| Compound | Symmetry | Case | Method | Remark | Result |
|---|---|---|---|---|---|
| Ga1 In1 O4 Zn1 | P2/m, #10 | Se$_{\mathrm{O}}$ defect, ordered-cation cell, O site, neighbours 2 Ga + 2 Zn, d$_{avg}$ = 2.03 Å, M = 1 μB (q = +1), M = 0 μB (q = 0), metastable at q = 0 | r2SCAN meta-GGA | one charge is never the lowest (negative U); such barriers missed their lab check, and real ones can be far lower | ΔE$_b$ for electron capture, q = +1 (classical, from potential energy curves along the configuration coordinate) 0.15 eV; Marcus barrier for electron capture in charge state +1 0.20 eV; classical barrier to hole trapping by the defect in charge state 0, from configuration-coordinate curves 0.00 eV; ΔE$_b$ for h⁺ capture (Marcus), initial charge state 0 0.00 eV |
| single Ga adatom on a defect-free, free-standing h-BN monolayer | - | relaxed adsorption geometry | r²SCAN+rVV10 | this method missed its lab check | distance of the atom from the monolayer mid-plane 2.74 Å |
| diamond (C) | - | Fe$_{\mathrm{i}}$ defect, q = +1, S = 1/2, no scattering by free electrons or holes | r²SCAN + T-matrix and Boltzmann transport | this method missed its lab check on dopants that give free carriers; leaves out scattering by the defect's spin or reorientation | κ$_L$ at 300 K with 1 × 10¹⁷ defects/cm³ 2310 W m⁻¹ K⁻¹; lattice thermal conductivity κ$_L$ (300 K, 1e18 defects/cm³) 2080 W m⁻¹ K⁻¹; 300 K lattice thermal conductivity at a defect density of 1E19 cm-3 1220 W m⁻¹ K⁻¹; phononic thermal conductivity at 300 K with 1 × 10²⁰ defects per cubic centimeter 404 W m⁻¹ K⁻¹ |
| N vacancy in the near-interface region of Si$_3$N$_4$ on polar-face Al$_{0.25}$Ga$_{0.75}$N | - | amorphous Si$_3$N$_4$ on Al$_{0.25}$Ga$_{0.75}$N(000$\bar{1}$) (N face), interface no. 2, 1.4 Å from the interface into the Si$_3$N$_4$, site with 3 Si nearest neighbours | HSE06 hybrid DFT | one site in one model; a metastable level; this method missed its lab check | ε(+1/0) − E$_{VBM}$, Al$_{0.25}$Ga$_{0.75}$N 3.53 eV; E$_C$ − E$_t$ (+1/0, Al$_{0.25}$Ga$_{0.75}$N) 0.19 eV; E$_t$ − E$_v$ (+1/0), a-Si$_3$N$_4$ 2.98 eV; E$_c$ − E(+1/0), amorphous Si$_3$N$_4$ 1.46 eV |
| aluminum solute at the Σ5 (210)[001] coincidence-site-lattice symmetric tilt boundary in bcc molybdenum | - | segregation site: most compressed Mo, boundary area per solute atom = 0.89 nm² | r2SCAN meta-GGA | this method missed its lab check | energy change on moving the solute from a substitutional site in bulk Mo to the segregation site -0.19 eV |
| calcium–hafnium neutral-atom pair in isolation | - | projectile: Ca, target: Hf at rest, energy: lab frame, scattering: classical, potential: repulsive part, state: lowest found | scalar-relativistic r²SCAN | not checked against measurements | S$_n$(E = 122 eV) 156 eV Å²; S$_n$(E = 367 eV) 288 eV Å²; S$_n$(E = 1225 eV) 522 eV Å²; S$_n$(E = 3674 eV) 821 eV Å² |
| Pt(111) (clean surface) | - | reaction HfCl4 → HfCl3* + Cl* at a full inhibitor layer of bis(dimethylamino)dimethylsilane (bound by SiMe2(NMe2)2 → SiC6H17N2* + ½ H2; 1.2 per nm²), lateral cell area: 1.67 nm² | r²SCAN+rVV10 | not checked against measurements | transition-state energy relative to the separated reactants -2.36 eV; E$_{TS}$ − E$_{IS}$, with the adsorbed state as initial state (IS) 0.47 eV; ΔE$_{TS}$, inhibited minus uninhibited surface, each at its best site -0.68 eV; energy of the adsorbed products relative to the separated reactants -2.46 eV |
| Zn_Ir in the outermost atomic layer of Ir(100) | - | - | BEEF-vdW on rescaled rev-vdW-DF2 geometries | the same calculation in rev-vdW-DF2 missed its lab check on pure metals; the real surface reconstructs, unlike this one | substitution energy E$_{sub}$ (Zn on the Ir site, elemental solid reference states) -0.92 eV; segregation energy relative to the equivalent site 3.8 Å below the surface (negative if this site is favored) -0.93 eV |
| wurtzite AlN with Mg on 12.5% of the cation sites and Sn on 12.5% of the cation sites | - | stress-free, one quasi-random Al36Mg6Sn6N48 cell | r²SCAN+rVV10 | - | effective coordination number (ECN) of Al 3.9; average bond distance of Al to its bonded neighbors 1.897 Å; effective coordination number (ECN) of Sn 4.0; average bond distance of Sn to its bonded neighbors 2.047 Å; effective coordination number (ECN) of Mg 3.9; average bond distance of Mg to its bonded neighbors 2.050 Å |
| rutile TiO$_2$ | - | (001) film coherently strained to IrO$_2$, space group P42/mnm, ideal rutile axes with a ≤ b | PBEsol on r²SCAN+rVV10 geometries | this method missed its lab check | high-frequency dielectric constant along a 7.64; high-frequency dielectric constant along b 7.64; ε$_∞$ along c 8.68 |
| aqueous cleavage of the Si-O bond of Si(OH)3-OH by H2O2 (keeping its O-O bond) | - | 1 M etchant, 3 more waters treated explicitly, associative channel | ωB97M-V/C-PCM//B3LYP-D4 | this method missed its lab check; in ωB97M-V/SMD it lies below a neighboring minimum, so is no barrier from that side | Gibbs free energy of the first transition state (Si-O bond formation and H transfer) relative to the separated reactants at 25 °C 73.6 kJ mol⁻¹; ΔG(separated reactants → TS2) at 25 °C (H transfer) 72.3 kJ mol⁻¹ |
| ZnO (space group P63mc) doped with 2.6×10²¹ cm⁻³ H (6.25% of the O sublattice) | - | ordered neutral dopants, r2SCAN lattice parameters of the pristine host, site symmetry 3m, spin-orbit coupling neglected | r2SCAN meta-GGA | not checked against measurements; another form is close in energy, and other methods may prefer it; the mass is rough, as the band is strongly mixed | band velocity renormalization v/v$_{undoped}$ at the Fermi surface (corrected for Brillouin-zone folding) 0.51 |
| amorphous In-Ga-Zn oxide (In:Ga:Zn = 4:2:3) | - | O atom (neighbours In at 2.08 Å (which has 5 O), In at 2.09 Å (5 O), In at 2.11 Å (4 O); 2.45 Å from the defect) at interstitial H (charge -1; as H on metal; nearest metals In at 1.8 Å, In at 2.2 Å, Zn at 2.4 Å, In at 2.5 Å and In at 3.1 Å) | LAK on r²SCAN geometries | such values missed their lab check; a learned potential made the glass; usually not the lowest form at this charge | C_Q (e²qQ/h) of ¹⁷O 5.21 MHz; EFG tensor asymmetry 0.24 |
| aqueous conversion of [Mn(C2H2N3)(H2O)5]⁺ (octahedral, sextet, ligand bound by 1 ring N) to [Mn(C2H3N3)(OH)(H2O)3]⁺ (trigonal bipyramidal, sextet, ligand bound by 1 ring N, protonated at ring N) | - | balanced by liquid water; ligand, in any protonation state: 1,2,4-triazole | LC-ωPBE-D3(BJ)/SMD//B3LYP-D4 with no outer waters | not checked against measurements | standard free energy change ΔG° at 25 °C 19.1 kJ mol⁻¹ |
| electron-attachment-induced fragmentation of vapor-phase SiFClBr into SiFCl⁻ and neutral Br | - | - | r²SCAN-D4//ωB97X-D3(BJ) | not checked against measurements | thermodynamic threshold (T = 0 K) 1.47 eV |
| e + AlF(NH$_2$)$_2$ → NH$_2$ + AlF(NH$_2$)+ + 2e (dissociative ionization, gas phase) | - | - | PBE0-D3(BJ)//ωB97X-D3(BJ) | not checked against measurements | thermodynamic threshold (T = 0 K) 12.09 eV |
| amorphous SiO$_2$ with 4.1 OH/nm² | - | reaction Mo(CO)6 → Mo(CO)5* + CO at a full inhibitor layer of butyltrihydroxysilane (bound by Si(nBu)(OH)3 + H* → SiC4H11O2* + H2O; 2.8 per nm²), less one molecule per cell,, lateral cell area: 1.45 nm² | r²SCAN+rVV10 | an unconfirmed saddle; one patch of a glass that a learned potential made; the slab has a lower form | q$_{Bader}$ of the reacting O atom at the transition state -1.51 e; q$_{Bader}$ of the reacting Mo atom at the transition state 1.46 e; q$_{Bader}$ of the reacting C atom at the transition state 1.15 e |
| sulfur–rhodium neutral-atom pair in isolation | - | projectile: Rh, target: S at rest, energy: lab frame, scattering: classical, potential: repulsive part, state: lowest found | scalar-relativistic r²SCAN | not checked against measurements | S$_n$(E = 421 eV) 549 eV Å²; S$_n$(E = 1263 eV) 1060 eV Å²; S$_n$(E = 4210 eV) 1850 eV Å²; S$_n$(E = 12629 eV) 2690 eV Å² |
| Al1 Ni1 | Pm$\bar{3}$m, #221 | isolated [110] wire in vacuum, 1.15 nm in diameter,, 36 atoms per unit cell, composition Al$_{18}$Ni$_{18}$, T = 300 K, transport along the wire axis | PBEsol on rescaled r²SCAN geometries | not checked against measurements; functionals differ widely on its moments; its moments gain little, and may vanish with more k-points | ballistic quantum conductance at ΔE$_F$ = -0.2 eV 10.1 G₀; ballistic quantum conductance at ΔE$_F$ = -0.1 eV 12.4 G₀; ballistic quantum conductance at ΔE$_F$ = +0.1 eV 9.70 G₀; ballistic quantum conductance at ΔE$_F$ = +0.2 eV 10.2 G₀ |
| amorphous InGaZnO_x (In/Ga/Zn molar ratio 1/1/2) | - | O atom (bonded to 1 Ga and 2 Zn at 1.85 to 1.97 Å), quenched sample no. 1, free of defects | HSE06 on r²SCAN geometries | such values missed their lab check; a learned potential made the glass; the sign means little, as η is near 1 | C_Q (e²qQ/h) of ¹⁷O -4.23 MHz |
| SiF$_2$I* dissociation to SiFI* + F* on the NiSi(111) surface exposing both Ni and Si | - | - | RPBE//rev-vdW-DF2 | not checked against measurements; the surface itself rearranges; an adsorbate has partly split | ΔE of reaction with adsorbates at infinite separation -0.36 eV |
| electron-attachment-induced fragmentation of vapor-phase Zr(O)H into ZrO⁻ and neutral H | - | - | PBE0-D3(BJ)//ωB97X-D3(BJ) | not checked against measurements | thermodynamic threshold (T = 0 K) 1.63 eV |
| Ga dangling bond (back-bonds to two As and one O) near Al$_2$O$_3$ on In$_{0.5}$Ga$_{0.5}$As(001) with a cation-terminated surface | - | 0.5 Å into the In0.5Ga0.5As from interface 2, the lower cation-terminated (001) face of In0.5Ga0.5As against Al2O3, total charge 0, reaction: Ga• + H2O → Ga-OH + H | RPBE | one path at one site in one model; the released atom ends up bonded, not free; not checked against measurements | energy of the transition state with respect to the neutral dangling bond plus free H$_2$O 1.30 eV |
| wurtzite-type AlN with boron on 8.33% of the cation sites, filling adjoining basal planes sequentially | - | σ = 0, Al$_{44}$B$_4$N$_{48}$ supercell, monodomain | DFT (PBEsol) | not checked against measurements | piezoelectric modulus e$_{33}$ 1.60 C/m2; piezoelectric modulus e$_{31}$ -0.58 C/m2; piezoelectric modulus e$_{15}$ -0.30 C/m2; piezoelectric modulus e$_{31}$,f of a laterally clamped film -1.06 C/m2 |
| an isolated pair of neutral Si and S atoms | - | lowest electronic state found, the interaction energy over the bare nuclei's repulsion | scalar-relativistic r²SCAN | not checked against measurements | screening function at r = 1.5 Å -0.000144; screening function at r = 1.6 Å -0.00165 |
| chlorine atom bound to the bare ruthenium(10$\bar{1}$0) surface | - | 1.09/nm² coverage | r²SCAN+rVV10 | - | surface deformation energy 0.07 eV; interaction energy of the deformed adsorbate and surface -4.24 eV; nonlocal dispersion component of E$_{ads}$ -0.17 eV; change in zero-point energy upon adsorption 0.03 eV; top harmonic vibrational wavenumber of the adsorbate 297 cm^-1 |
| O1 Zn1 | - | N$_{\mathrm{O}}$ defect, charge +2, spin 1/2, about Cs symmetry, nucleus: Zn with 3 O at 1.95 to 1.96 Å and 1 N at 2.13 Å, 2.13 Å from the atom with the most spin, mean of 2 alike | r²SCAN on HSE06 geometries | this charge is never the stable one; the isotropic part lacks core polarization | isotropic hyperfine coupling constant of ⁶⁷Zn 20.9 MHz; axial hyperfine parameter b(⁶⁷Zn) (where A∥ = a + 2b) 5.01 MHz |
| 4H-SiC | - | C$_{\mathrm{i}}$-As$_{\mathrm{Si}}$, 4H polytype, charge 0, spin 1/2, on the hexagonal site of Si, about Cs symmetry, nucleus: Si with 5 C at 1.91 to 2.10 Å, 1.98 Å from the atom with the most spin | HSE06 hybrid DFT | the isotropic part lacks core polarization | smallest-magnitude principal value of the ²⁹Si hyperfine tensor 12.8 MHz; ²⁹Si A-tensor principal component of second-largest magnitude 13.2 MHz; ²⁹Si principal hyperfine coupling constant of largest magnitude 14.5 MHz |
| Cu diffusion along the Σ3(112)[1$\bar{1}$0] symmetric tilt GB in fcc Al | - | - | RPBE | the same calculation in r2SCAN missed its lab check; may depend on the cell's width | Cu_Al–V_Al pair migration barrier along [1$\bar{1}$0] 0.69 eV |
| electron-induced dipolar dissociation of gaseous PF$_4$ into F⁻ and PF$_3$⁺ | - | - | r²SCAN-D4//ωB97X-D3(BJ) | not checked against measurements | thermodynamic threshold (T = 0 K) 10.45 eV |
| Dy-doped wurtzite AlN with Dy on 4.17% of cation sites | - | zero stress, single Al$_{46}$Dy$_2$N$_{48}$ SQS, homogeneous polarization switching via the nonpolar h-BN-like phase | r²SCAN+rVV10 | not checked against measurements | energy barrier to polarisation reversal, ΔE$_b$ 228.8 meV per formula unit; total energy change on polarization reversal with the dopant configuration frozen 0.0 meV per formula unit; P$_s$ = ΔP/2 along the c axis 131.7 μC/cm2 |
| ZrO2 | Pca21 | Cd on Zr's site | r²SCAN with HSE06 band edges | a charge may not be stable; such peaks were too low in GaN | E$_{em}$ (radiative e⁻ capture, initial charge -1) 3.82 eV |